First-principles data

Within DD-PBE0 on HSE06 geometries, Nb on Ga's site in wurtzite GaN (space group P63mc) (charge +1, spin 1/2, about C1 symmetry, nucleus: Ga with 4 N at 1.93 to 1.96 Å, 3.28 Å from the atom with the most spin, the higher in isotropic coupling's size of 2 such) (remark: the isotropic part lacks core polarization) is found to have a ⁶⁹Ga isotropic hyperfine coupling of 100 MHz and a ⁶⁹Ga anisotropic hyperfine parameter b (A∥ = a + 2b) of 4.39 MHz.